Simulation summary

breaking of the Ge-Te bond in a cluster model of GeTe, GeH2(OH)-TeGeH3, on reaction with HBr in the aqueous phase, 3 additional explicit water molecules, 1 M preassociated etchant, direct pathway without adduct formation by ωB97M-V/C-PCM//B3LYP-D4 (remark: this method missed its lab check; the vibrations don't confirm a saddle) -> Gibbs energy of activation at 25 °C taken as the largest increase from the reactants or any preceding minimum 70.7 kJ/mol, log10 of the per-bond transition state theory rate in s⁻¹ at 25 °C with 1 M preformed etchant complex 0.4
extra Mo atom in porous organosilicate dielectric (SiCOH) with 2 CH3 : 3 Si, EF at midgap by r2SCAN+rVV10 on r2SCAN geometries (remark: not checked against measurements; the glass is a bond-switching model; a higher charge may be more stable) -> charge state with the lowest formation energy 1 e
the Σ27 (552)[1-10] symmetric tilt grain boundary in bcc Ta by PBEsol+SOC + Landauer transport (remark: the same calculation in r2SCAN missed its lab check; may depend on the cell's size) -> areal resistance 0.817 fΩ m², average probability of electron reflection 58.8 %, G/A (Landauer) 0.7201 ×10¹⁵ S/m²
amorphous SiO2 with 4.1 OH per nm², C atom (in a molecule with no bond to the surface; bonded to 2 H, N and C) of intact adsorbed BuNH2, coverage 0.69 per nm² by PBEsol ΔSCF on r2SCAN+rVV10 geometries (remark: its lab check passed, but had no case like this; one small patch, and a learned potential made the glass; the surface is metastable, as it has a lower form) -> EB(C 1s) (adsorbate-free surface E_vac = 0, calibrated to one experimental line) 291.34 eV
F-modified Si(100) (13.5 F nm⁻² added to the bare p(2×2) buckled-dimer reconstruction), one impact of a neutral 50 eV Ar atom, incident at 75° from the normal, on a line that passes 1.42 Å from F 0.9 Å above the top and 1.69 Å from F 0.3 Å above the top, slab at 0 K by r2SCAN molecular dynamics (remark: not checked against measurements; one trajectory, not a mean) -> exit energy of the reflected Ar 45.16 eV, Ar energy retention on reflection 90.3 %, Ar reflection angle (from the surface normal) 82 °, lab-frame scattering angle of reflected Ar w.r.t. its incident direction 23 °
Mo/Ru(0001) (single adatom, 3% biaxial compression) by r2SCAN+rVV10 (remark: not checked against measurements) -> lowest hopping diffusion barrier 0.565 eV
free pair of neutral manganese and germanium atoms, zero of energy at infinitely separated atoms, lowest electronic state obtained by scalar-relativistic MP2 (remark: not checked against measurements) -> interatomic potential energy U(r) at r = 0.25 Å 8485.6 eV, interatomic potential energy U(r) at r = 0.3 Å 5515.5 eV, interatomic potential energy U(r) at r = 0.35 Å 3798.2 eV, interatomic potential energy U(r) at r = 0.4 Å 2605.1 eV, interatomic potential energy U(r) at r = 0.7 Å 417.4 eV, interatomic potential energy U(r) at r = 0.8 Å 259.1 eV
wurtzite-structured GaN(0001) thin film with molybdenum-terminated MoN(0001) top and bottom electrodes shorted together, 8 cation planes thick, NiAs-type MoN strained to fit the film, single domain by RPBE on r2SCAN+rVV10 geometries (remark: not checked against measurements; an interface reacted; carriers spilled into the film in r2SCAN+rVV10, so barriers and fields reflect a pinned band edge, not the interface) -> out-of-plane electric field E_film (negative if opposed to the polarization P) 3.0 MV/cm